First-principles data

- Nb<sub>2</sub>TiMoN<sub>4</sub> (No. 164), Mn<sub>Ti</sub>, 1 in 4: PBE (remark: doubtful) density of states within about 0.4 eV of the Fermi level 0.418 states/eV per atom
- ordered Ta<sub>0.25</sub>Nb<sub>0.75</sub>SSe (No. 156): GFN1-xTB (tight binding) density of states within about 0.4 eV of the Fermi level 0.967 states/eV per atom
- CaIn<sub>2</sub> (No. 194), neutral Ca<sub>In</sub>, 36-atom cell: PBEsol density of states within about 0.4 eV of the Fermi level 0.256 states/eV per atom
- HfSeTe (P3m1), P substituting for Se, 1 in 9: PBEsol density of states within about 0.4 eV of the Fermi level 0.212 states/eV per atom
- ordered Sn<sub>0.9</sub>Si<sub>0.1</sub> (No. 160), Al<sub>Sn</sub> (site 1 of 9), 3.7% Al: r2SCAN (remark: doubtful) density of states within about 0.4 eV of the Fermi level 0.124 states/eV per atom
- Heusler Ni<sub>2</sub>MnSn (No. 225), Sb<sub>Sn</sub>, 25% Sb: r2SCAN density of states within about 0.4 eV of the Fermi level 0.546 states/eV per atom, spin polarisation near the Fermi level -29.67 %, net spin moment of the cell 17.87 μB, largest spin moment on one atom 3.921 μB
- GeSi7 (R3), C substituting for Ge, 1 in 4: r2SCAN density of states within about 0.4 eV of the Fermi level 0.091 states/eV per atom
- ThMnSe<sub>3</sub> (No. 63): r2SCAN (remark: not the ground state) density of states within about 0.4 eV of the Fermi level 0.026 states/eV per atom, spin polarisation near the Fermi level -1.02 %, largest spin moment on one atom 4.356 μB
- CsBa<sub>2</sub> (No. 194): PBE density of states within about 0.4 eV of the Fermi level 1.502 states/eV per atom
- ordered NbWS<sub>0.5</sub>Se<sub>3.5</sub> (No. 6): r2SCAN+rVV10 (remark: doubtful) density of states within about 0.4 eV of the Fermi level 0.346 states/eV per atom
- TiTaAl<sub>6</sub> (No. 65), neutral Al<sub>Ti</sub>, 32-atom cell: PBEsol density of states within about 0.4 eV of the Fermi level 0.324 states/eV per atom
- ZrFe6Si5Ge (P-6m2): LDA (remark: not the ground state) density of states within about 0.4 eV of the Fermi level 0.957 states/eV per atom, spin polarisation near the Fermi level -43.12 %, largest spin moment on one atom 1.061 μB